{"formula": "Ta diffusion along the Σ3(111)[1-10] symmetric tilt GB in fcc Cu", "xc": "RPBE", "remark": "the same calculation in r2SCAN missed its lab check", "E_seg relative to the most stable bulk Cu site (negative = bound) [eV]": -0.02}